First-principles data

Sr3Ir4Sn4 intermetallic (I-42m), neutral Ir_Sn defect, 33-atom cell by DFT (r2SCAN) => electronic density of states near the Fermi level (within about 0.4 eV) 0.429 states/eV per atom
Pb4Sn3Te7 (P-1) by DFT-PBEsol => unit cell dimension a 4.515 Å, lattice constant b 10.07 Å, c 11.05 Å
CrIr intermetallic (Cmmm), (100) surface, 5.7 Å film by PBEsol+DMFT => largest long-lived d-shell local moment in the paramagnetic state 3.246 μB, maximum instantaneous local moment of a d shell 3.613 μB
PdCs2I2Cl4 (I4/mmm), neutral V_Cs defect, 36-atom cell, from the pure elements by r²SCAN+SOC (remark: doubtful: it includes the strain energy of another functional's geometry) => E_form 4.8 eV
CuAg2AsO4 (P1) by MACE-MPA-0 (machine-learned potential) => Voigt–Reuss–Hill shear modulus 16.02 GPa, Hill Young's modulus E_H 43.97 GPa, Voigt-Reuss-Hill Poisson ratio ν_VRH 0.373
Zr3Pd12In intermetallic (P4/mmm), neutral V_Zr defect (site 2 of 2), 32-atom cell, from the pure elements by optB88-vdW (remark: doubtful: it includes the strain energy of another functional's geometry) => E_form 4.8 eV
Pt2SnS2Se4 (C2/m), atomically thin sheet, 2 layers by r²SCAN+D3(BJ) => electron affinity (EA) 4.7 eV
MnAu3 intermetallic (P63/mmc), (0001) surface, 7.0 Å film by optPBE-vdW (remark: not the ground state) => magnetization M 1.2 μB/atom
scandium nickel arsenide (ScNi4As2) (P42/mnm), Zr_Sc defect, 1 in 4 by DFT-PBEsol => substitutional energy 0.2 eV
MgScZn3 intermetallic (Cmcm), (001) surface, 8.7 Å film by r²SCAN+rVV10 => surface formation energy 1.6 J/m^2
Ir4CuAl3 intermetallic (Fmmm) by DFT-PBEsol (remark: doubtful) => electronic density of states near the Fermi level (within about 0.4 eV) 0.403 states/eV per atom
zirconium monogermanide (Cmcm), neutral V_Zr defect, 24-atom cell by DFT-PBEsol => electronic density of states near the Fermi level (within about 0.4 eV) 0.402 states/eV per atom